First-principles data

CSe₂ (space group Cmce) by BSE on r2SCAN => linear dichroism in C K-edge XAS 9.90 Mb, E_CBM − E_peak for the first C K-edge XANES peak (BSE) 3.1 eV
Ba2(CN2)Br2 (space group C2/m) by BSE on r2SCAN => linear dichroism in C K-edge XAS 19.10 Mb, E_CBM − E_peak for the first C K-edge XANES peak (BSE) 2.9 eV
C₂F₆ (space group C2/m) by BSE on r2SCAN => linear dichroism in C K-edge XAS 25.43 Mb, E_CBM − E_peak for the first C K-edge XANES peak (BSE) 6.9 eV
Cs2Sr(CO3)2 (space group R-3m) by BSE on r2SCAN => linear dichroism in C K-edge XAS 26.00 Mb, E_CBM − E_peak for the first C K-edge XANES peak (BSE) 5.6 eV
MgSn(CO₃)₂ (space group R3̄) by BSE on r2SCAN => linear dichroism in C K-edge XAS 26.10 Mb, E_CBM − E_peak for the first C K-edge XANES peak (BSE) 4.8 eV
Bi₂O₂(C₄O₄) (space group C2/m) by BSE on r2SCAN => linear dichroism in C K-edge XAS 16.80 Mb, E_CBM − E_peak for the first C K-edge XANES peak (BSE) 2.5 eV
KCOF₃ (space group P2₁/c) by BSE on r2SCAN => linear dichroism in C K-edge XAS 24.50 Mb, E_CBM − E_peak for the first C K-edge XANES peak (BSE) 4.9 eV
Ga₃SiCN₃ (space group Pm) by BSE on r2SCAN => linear dichroism in C K-edge XAS 2.80 Mb, E_CBM − E_peak for the first C K-edge XANES peak (BSE) -2.5 eV
CaCN₂ (space group R3̄m) by BSE on r2SCAN => linear dichroism in C K-edge XAS 20.80 Mb, E_CBM − E_peak for the first C K-edge XANES peak (BSE) 3.4 eV
rhombohedral Al₄C₃ by BSE on r2SCAN => linear dichroism in C K-edge XAS 0.90 Mb, E_CBM − E_peak for the first C K-edge XANES peak (BSE) -3.5 eV
Lu₂CI₂ (space group R3̄m) by BSE on r2SCAN => linear dichroism in C K-edge XAS 2.60 Mb, E_CBM − E_peak for the first C K-edge XANES peak (BSE) -0.5 eV
K2Ca(CO3)2 (space group R-3m) by BSE on r2SCAN => linear dichroism in C K-edge XAS 26.20 Mb, E_CBM − E_peak for the first C K-edge XANES peak (BSE) 6.1 eV
Al₂CS (space group P3̄m1) by BSE on r2SCAN => linear dichroism in C K-edge XAS 1.20 Mb, E_CBM − E_peak for the first C K-edge XANES peak (BSE) -1.3 eV
CaAg2(CO3)2 (space group P-1) by BSE on r2SCAN => linear dichroism in C K-edge XAS 25.20 Mb, E_CBM − E_peak for the first C K-edge XANES peak (BSE) 2.7 eV